Relaxed structures from a DFT study of a free-standing (111) film of 5 cation layers cut from polar orthorhombic (Pca21) ZrO2; polar axis c, with 1 × (O replaced by N on the positive face and H⁺ added on the negative face) per 46 Å² cell

They can include metastable forms, forms that only their symmetry keeps from distorting, and reference structures, such as a clean host or a free molecule. Many lattices were held, and may come from another functional. Learned potentials proposed many of the starting structures, and made any amorphous part.

A film (1 H, 1 N, 39 O and 20 Zr atoms), relaxed in r2SCAN+rVV10:
61
Lattice="7.1749 0 0 3.5716 6.3778 0 0 0 28.9" pbc="T T F"
O 0.96 0.046 7.022
O 8.728 5.781 7.043
O 3.613 2.463 7.153
O 6.881 2.56 7.602
Zr 3.437 4.909 7.849
Zr 5.176 1.344 7.933
Zr 1.813 1.644 7.936
Zr 7.313 4.577 8.175
O 3.377 0.263 8.655
N 9.046 3.694 8.767
O 5.156 4.44 8.856
O 6.437 0.055 9.192
O 4.677 2.023 9.899
O 1.559 1.375 9.991
O 7.22 4.638 10.328
Zr 3.468 0.446 10.769
Zr 5.341 3.707 10.848
Zr 8.848 3.352 10.896
Zr 7.171 0.247 11.076
O 3.369 4.502 11.096
O 6.964 2.308 11.573
O 5.448 5.791 11.73
O 5.157 0.162 11.861
O 2.874 2.022 12.095
O 8.218 4.076 12.911
O 5.159 3.457 12.97
O 7.237 0.28 13.311
Zr 7.037 2.48 13.716
Zr 8.932 5.733 13.832
Zr 5.235 5.385 13.898
O 3.356 0.138 14.036
Zr 3.57 2.268 14.006
O 3.355 4.32 14.553
O 5.43 1.455 14.685
O 1.559 2.164 14.807
O 6.446 4.053 15.08
O 4.643 6.057 15.877
O 8.754 5.508 15.956
O 3.624 2.302 16.266
Zr 3.427 4.496 16.672
Zr 1.766 1.358 16.791
Zr 5.217 1.063 16.915
O 6.937 2.151 16.995
Zr 7.15 4.315 16.956
O 6.915 6.331 17.528
O 8.997 3.476 17.632
O 5.145 4.121 17.747
O 10.063 6.067 18.072
O 1.579 1.186 18.896
O 4.592 1.715 18.858
O 7.216 4.365 19.229
Zr 3.422 0.098 19.735
Zr 8.729 3.016 19.748
Zr 5.308 3.477 19.692
O 3.279 4.06 20.032
Zr 10.565 6.374 19.977
O 6.855 2.142 20.469
O 5.257 5.491 20.487
O 8.705 6.141 20.72
O 2.67 1.648 21.108
H 3.165 1.937 21.878

A film (1 H, 1 N, 39 O and 20 Zr atoms), relaxed in r2SCAN+rVV10:
61
Lattice="7.1749 0 0 3.5716 6.3778 0 0 0 28.9" pbc="T T F"
O 4.582 6.368 6.99
O 8.782 5.678 7.065
O 3.592 2.579 7.211
O 6.922 2.569 7.694
Zr 3.491 4.897 7.808
Zr 5.128 1.294 7.986
Zr 1.842 1.584 7.954
Zr 7.293 4.605 8.225
N 3.374 0.272 8.645
O 9.085 3.71 8.844
O 5.165 4.441 8.891
O 6.495 0.031 9.175
O 1.542 1.448 10.029
O 4.745 2.011 9.953
O 7.246 4.595 10.352
Zr 3.455 0.444 10.748
Zr 5.356 3.702 10.883
Zr 8.86 3.352 10.999
Zr 7.157 0.25 11.082
O 3.375 4.488 11.102
O 6.968 2.296 11.645
O 5.441 5.795 11.734
O 5.164 0.118 11.865
O 2.887 2.028 12.134
O 5.161 3.464 13.004
O 8.237 4.055 12.951
O 7.235 0.268 13.343
Zr 7.032 2.466 13.765
Zr 5.235 5.388 13.922
Zr 8.935 5.736 13.855
Zr 3.571 2.266 14.04
O 3.362 0.129 14.057
O 3.355 4.316 14.587
O 5.427 1.447 14.714
O 1.564 2.151 14.839
O 6.448 4.051 15.112
O 4.649 6.052 15.908
O 8.756 5.505 15.987
O 3.627 2.296 16.301
Zr 3.43 4.492 16.702
Zr 1.769 1.351 16.826
Zr 5.218 1.056 16.95
O 6.939 2.144 17.02
Zr 7.153 4.311 16.986
O 6.917 6.326 17.562
O 8.999 3.471 17.663
O 5.148 4.115 17.779
O 10.067 6.063 18.104
O 1.581 1.181 18.929
O 4.596 1.709 18.892
O 7.219 4.36 19.261
Zr 5.311 3.473 19.724
Zr 3.424 0.093 19.769
Zr 8.731 3.012 19.78
Zr 10.568 6.369 20.009
O 3.282 4.055 20.064
O 6.857 2.137 20.501
O 5.259 5.486 20.52
O 8.708 6.135 20.752
O 2.672 1.644 21.14
H 3.168 1.933 21.91

A film (1 H, 1 N, 39 O and 20 Zr atoms), relaxed in r2SCAN+rVV10:
61
Lattice="7.1749 0 0 3.5716 6.3778 0 0 0 29.1" pbc="T T F"
O 8.829 5.143 7.02
O 4.686 6.283 7.195
O 3.557 2.663 7.345
O 7.062 2.508 7.816
Zr 3.408 4.904 7.917
Zr 1.887 1.523 8.087
Zr 7.398 4.593 8.34
Zr 5.137 1.853 8.374
N 3.556 0.319 8.746
O 5.247 4.085 8.916
O 9.131 3.683 9.11
O 6.442 0.079 9.287
O 1.569 1.378 10.167
O 4.654 2.074 10.317
O 7.259 4.631 10.511
Zr 3.471 0.415 10.878
Zr 5.413 3.785 11.114
Zr 7.127 0.247 11.207
Zr 8.884 3.322 11.167
O 3.4 4.515 11.25
O 6.977 2.312 11.778
O 5.446 5.801 11.898
O 5.166 0.124 12.038
O 2.837 2.014 12.336
O 8.225 4.067 13.117
O 5.169 3.467 13.18
O 7.243 0.28 13.497
Zr 7.045 2.465 13.925
Zr 8.942 5.744 14.019
Zr 5.235 5.402 14.107
O 3.363 0.13 14.243
Zr 3.568 2.263 14.21
O 3.356 4.32 14.751
O 5.435 1.449 14.88
O 1.56 2.161 15.021
O 6.444 4.047 15.284
O 4.643 6.057 16.078
O 8.757 5.505 16.156
O 3.628 2.297 16.47
Zr 3.426 4.492 16.871
Zr 1.77 1.354 17.002
Zr 5.219 1.056 17.119
O 6.938 2.145 17.199
Zr 7.151 4.311 17.154
O 6.915 6.326 17.73
O 8.999 3.471 17.835
O 5.145 4.118 17.948
O 10.065 6.061 18.275
O 1.581 1.181 19.101
O 4.594 1.708 19.062
O 7.217 4.36 19.431
Zr 3.423 0.092 19.94
Zr 5.308 3.473 19.891
Zr 8.728 3.012 19.952
O 3.28 4.055 20.235
Zr 10.565 6.368 20.181
O 6.855 2.137 20.67
O 5.257 5.486 20.689
O 8.705 6.135 20.927
O 2.671 1.643 21.311
H 3.167 1.932 22.08
